At the level of a collision-limit estimate on PBE0-D3(BJ), the gas-phase reaction MnCp(CO)2(NMe3) → MnCp(CO)(NMe3) + CO (remark: not checked against measurements; a ground state's spin is unsure) shows a log10 of an upper bound on the high-pressure rate constant in s⁻¹ (200 °C) of 2.9. At the r2SCAN on r2SCAN+rVV10 geometries level, a Si atom (in C3H9Si; bonded to 3 C, and to N of the surface) of the adsorbed product of the step N-H* + SiMe3(NMe2) → N-SiMe3* + HNMe2 on θ-TaN(0001), with a full layer of NH in the places of the next N (coverage 1.12 per nm²) (remark: an idealized termination; the program warned about the relaxation's electronic state; the product may have lower forms; the hole is probably overscreened in this small cell) shows a Bader charge of Si (with the core hole, counting its charge) of 2.18 e and an adsorbate's gain of Bader electrons with the core hole (which overstates the charge transfer) of 0.57. According to r2SCAN ΔSCF on r2SCAN+rVV10 geometries, an O atom (bonded to C and Al, and to Si of the surface) of intact adsorbed AlMe2(OiPr) on siloxane-terminated α-quartz SiO2(0001) surface (coverage 0.70 per nm²) (remark: its lab check passed, but had no case like this) has a core-level O 1s binding energy (from the vacuum level of the adsorbate-free surface, calibrated to one measured line) of 537.95 eV, a core-level O 1s binding-energy shift (relative to the substrate's own line) of -0.36 eV, an initial-state part of the O 1s shift (relative to the substrate's own line) of -0.14 eV and a final-state (screening) part of the O 1s shift (relative to the substrate's own line) of -0.22 eV. According to HISS, vanadium incorporated on the Al sublattice in wurtzite AlN (P63mc) (net spin 0 μB at charge +2 and 1 μB at charge +1) (remark: such values missed their lab check) has an emission width at 0 K (electron capture at charge +2) of 0.68 eV. According to harmonic transition-state theory on rev-vdW-DF2, CH3CH(CH3)OH* → CH3C(CH3)OH* + H* on Mo(110) precovered with 8.0 Cl/nm² (1.12 nm² cell) (remark: this method missed its lab check on clean surfaces' barriers; the layer rearranges into a higher form than its reference, and a lower one may exist; the barrier may be too low, as DFT didn't follow the whole path; may be too fast, as any rise to the separated fragments isn't counted) has a log10 of the forward rate constant in s⁻¹ (200 °C) of -0.2, a log10 of the forward rate constant in s⁻¹ (300 °C) of 2.2, a log10 of the forward rate constant in s⁻¹ (400 °C) of 3.9 and a log10 of the reaction probability per collision from the gas (300 °C, if the layer doesn't block it) of -12.0. According to PBEsol, ZrN (Fm-3m) (in compression along [100], other stresses relaxed) has a true compressive stress (at 12% compressive strain) of 130.7 GPa. At the RPBE//rev-vdW-DF2 level, CCCHCCF(ads) → CCCHCC(ads) + F(ads) on Al/Cu-terminated θ-CuAl2(101) (remark: not checked against measurements) shows a reaction energy (each species adsorbed separately) of -1.47 eV. At the HISS level, oxygen vacancy near the a-ZrO2/a-SiO2 interface (4.7 Å into the amorphous ZrO2 from interface 2, at a site bonded to 2 Zr) (remark: one site in one model; a metastable level in HSE06; the glass itself may hold the carrier; the same calculation in HSE06 missed its lab check) shows a transition level above valence band of amorphous ZrO2 (+1/0) of 4.91 eV. According to DD-PBE0 on HSE06 geometries, the La-vacancy pair (La_{Zr}–Va_{O}) in baddeleyite (O2Zr) (charge +2, spin 1/2, on the O site with 3 Zr at a mean 2.09 Å, about C1 symmetry, nucleus: La with 7 O at 2.24 to 3.00 Å, part of the defect, 3.29 Å from the atom with the most spin) (remark: the isotropic part lacks core polarization) has an isotropic ¹³⁹La hyperfine coupling a of -6.75 MHz and an axial ¹³⁹La hyperfine coupling b (A∥ = a + 2b) of 0.70 MHz. According to r2SCAN with a full core hole, an O atom (neighbours Ga at 1.81 Å (which has 4 O), Ga at 1.96 Å (5 O), In at 2.08 Å (6 O)) in amorphous In-Ga-O with In:Ga = 2:1 (defect-free, quenched sample 1, 1 eV broadening, energy scale calibrated to ZnO's measured peak) (remark: not checked against measurements; a learned potential made the glass) has a peak cross-section of the O K-edge absorption (1st of 2 peaks) of 1.06 Mb and a peak cross-section of the O K-edge absorption (2nd of 2 peaks) of 0.90 Mb. At the HSE06 on r2SCAN geometries level, an In atom (bonded to 6 O at 2.09 to 2.36 Å) in amorphous In-Ga-Zn oxide (In:Ga:Zn = 2:1:3) (defect-free, quenched sample 5) (remark: such values missed their lab check, which had only other elements; a learned potential made the glass) shows a quadrupole coupling C_Q of ¹¹⁵In of -219 MHz. At the PBEsol ΔSCF on r2SCAN+rVV10 geometries level, a surface Hf atom (bonded to 6 O, and to N of the adsorbate; 1.5 Å below the adsorbate-free surface's top heavy atom; one of 2 alike) beside intact adsorbed Sn(NMe2)4 on hydroxylated monoclinic HfO2 (-111) facet with 2.3 terminal OH and 2.3 μ-OH groups per nm² (coverage 0.76 per nm²) (remark: its lab check passed, but had no case like this; at best metastable, as a reacted form is lower; less sure for a transition metal in a compound) shows a core-level Hf 4f7/2 binding-energy shift (relative to the substrate's own line) of -0.04 eV.